First-principles data

A Ga atom (bonded to 4 O; 3.66 Å from the defect) at an O vacancy holding one H (charge +1; as H on metal; the missing O was bonded to 1 In and 3 Zn; nearest metals Zn at 1.8 Å, Zn at 2.0 Å, In at 2.2 Å, Zn at 2.6 Å and Ga at 3.3 Å) in a-InGaZnO₄ was studied in DFT-r2SCAN (remark: not checked against measurements; a learned potential made the glass; without the cell's charged background, about 0.2 eV higher per unit of positive charge; with the core hole its sign may differ), where its Ga 1s binding energy shift in the initial-state approximation, relative to the Ga mean in the pristine film equals -0.05 eV and its initial-state Ga 1s core-level shift (CLS) from the same atom's binding energy in the pristine structure equals 0.06 eV.